DFT results

1. rhombohedral hafnium(IV) sulfide in R-3m, No. 166: r²SCAN+rVV10 average Bader volume of Hf 12.0 Å³, average Bader volume of S 27.9 Å³
2. rhombohedral AlNb3(AsO4)6 in R3, No. 146: r²SCAN mean atomic volume 15.0 Å³ per atom
3. rhombohedral Ca2IrAl intermetallic in R3m, No. 160: r²SCAN+rVV10 average Bader volume of Ca 24.6 Å³, average Bader volume of Ir 51.5 Å³, average Bader volume of Al 12.6 Å³
4. orthorhombic CaTi2O4 (calcium titanium oxide) in Cmcm, No. 63: r²SCAN+U magnitude of e²qQ/h at the Ti site 7.54 MHz, highest NQR transition frequency for Ti 1.61 MHz